GdOBr (P4/nmm): theory against experiment

Lattice constant a
- experiment: 3.895 Å
- calculated, DFT (PBEsol): 3.854 Å
- calculated, PBE+D3(BJ): 3.892 Å

Lattice constant c
- experiment: 8.116 Å
- calculated, PBE+D3(BJ): 7.932 Å
- calculated, DFT (PBEsol): 6.478 Å